Calculated properties

[RPBE//rev-vdW-DF2] the reaction CoCp(CO)2(g) + 16/7 Al(CH3)3(g) → CoAl(s) + 9/7 Al(CH3)2Cp(g) + 2 CO(g) + 20/7 CH4(g) (remark: this method missed its lab check, putting depositions too far uphill): electronic contribution to the reaction energy = -0.90 eV, free energy of reaction, ΔG_r, at 200 °C and a partial pressure of 1 bar for each gas = -2.26 eV, free energy of reaction, ΔG_r, at 300 °C and a partial pressure of 1 bar for each gas = -2.53 eV, free energy of reaction, ΔG_r, at 400 °C and a partial pressure of 1 bar for each gas = -2.79 eV
[rev-vdW-DF2] the reaction Ti(CH3)Cl3(g) + 2 [AlI3]2(g) + 13/2 H2(g) → TiAl(s) + 3 AlCl(g) + CH4(g) + 12 HI(g) (remark: this method missed its lab check, putting depositions too far uphill): electronic contribution to the reaction energy = 16.15 eV, free energy of reaction, ΔG_r, at 200 °C and a partial pressure of 1 bar for each gas = 11.08 eV, free energy of reaction, ΔG_r, at 300 °C and a partial pressure of 1 bar for each gas = 10.12 eV, free energy of reaction, ΔG_r, at 400 °C and a partial pressure of 1 bar for each gas = 9.17 eV
[optB88-vdW//rev-vdW-DF2] reaction [RuF5]2(g) + 14 SiH2Cl2(g) → Ru2Si3(s) + 5 SiCl2F2(g) + 6 SiHCl3(g) + 11 H2(g) (remark: this method missed its lab check, putting depositions too far uphill): electronic contribution to the reaction energy = -22.60 eV, free energy of reaction, ΔG_r, at 200 °C and a partial pressure of 1 bar for each gas = -26.06 eV, free energy of reaction, ΔG_r, at 300 °C and a partial pressure of 1 bar for each gas = -26.69 eV, free energy of reaction, ΔG_r, at 400 °C and a partial pressure of 1 bar for each gas = -27.33 eV
[r2SCAN+rVV10//rev-vdW-DF2] reaction Ru(acac)2(CO)2(g) + SiH3N(CH3)2(g) → RuSi(s) + 4/5 CH2CCCCH2(g) + CH3NCH2(g) + 2 CH3CHO(g) + 4 CO(g) + 17/5 H2(g), acac: acetylacetonate (remark: this method missed its lab check, putting depositions too far uphill): electronic contribution to the reaction energy = 10.06 eV, free energy of reaction, ΔG_r, at 200 °C and a partial pressure of 1 bar for each gas = 2.41 eV, free energy of reaction, ΔG_r, at 300 °C and a partial pressure of 1 bar for each gas = 1.04 eV, free energy of reaction, ΔG_r, at 400 °C and a partial pressure of 1 bar for each gas = -0.33 eV